Simulation summary

crystal, space group, system, theory, remark, result
Pd3NiSe4, P4_2/m, "Cr incorporated on the Pd sublattice (site 1 of 2), 1 in 12", DFT-HSE06, -, total spin moment ms of the cell 4 μ_B; maximum local spin moment 3.675 μ_B
chalcopyrite-type CuPN2, -, "Se incorporated on the N sublattice, 1 in 20", DFT-r2SCAN, doubtful: the cell isn't fully relaxed, total spin moment ms of the cell 1 μ_B; maximum local spin moment 0.209 μ_B
CuMn5S8, F-43m, "neutral S vacancy (next to 1 Cu and 3 Mn), 28-atom cell", HISS, "doubtful: the run may have ended in a false, metastable or unconverged electronic or spin state", total spin moment ms of the cell 20 μ_B
tavorite-type LiFeSO4F, -, "Nb incorporated on the S sublattice, 1 in 4", DFT-PBEsol, doubtful, total spin moment ms of the cell 0.104 μ_B; maximum local spin moment 3.557 μ_B
KNbO3, Pm, "Zr incorporated on the K sublattice, 1 in 6", rVV10, "doubtful: the moment doesn't fit the electron count, so bands are partly filled on this k-mesh", total spin moment ms of the cell 0.652 μ_B; maximum local spin moment 0.095 μ_B
Mg3MoO6, R-3, "neutral H interstitial defect, 40-atom cell", vdW-DF, -, total spin moment ms of the cell 1 μ_B; maximum local spin moment 0.616 μ_B
SrV2P4O14, P-1, "N incorporated on the P sublattice (site 1 of 2), 1 in 8", DFT-r2SCAN, -, total spin moment ms of the cell 8 μ_B; maximum local spin moment 1.906 μ_B
Ru2CoNi2Al5, P4/mmm, "neutral Ni vacancy, 40-atom cell", DFT-r2SCAN, doubtful, total spin moment ms of the cell 2.319 μ_B
6H-ZnS, -, "Ge incorporated on the S sublattice (site 1 of 3), 1 in 24", DFT-r2SCAN, "doubtful: the moment doesn't fit the electron count, so bands are partly filled on this k-mesh", total spin moment ms of the cell 0.875 μ_B; maximum local spin moment 0.218 μ_B
Sr2Sn3O8, C2/m, "P substituting for O (site 2 of 3), 1 in 16", SCAN+rVV10, -, total spin moment ms of the cell 1 μ_B; maximum local spin moment 0.366 μ_B
enargite-type Cu3PS4, -, "Sb incorporated on the S sublattice (site 2 of 3), 3.12% Sb", DFT-r2SCAN, -, total spin moment ms of the cell 1 μ_B; maximum local spin moment 0.166 μ_B
rock-salt GaN, Fm-3m, "Fe incorporated on the Ga sublattice, 1 in 27", DFT-r2SCAN, doubtful, total spin moment ms of the cell 5 μ_B; maximum local spin moment 3.911 μ_B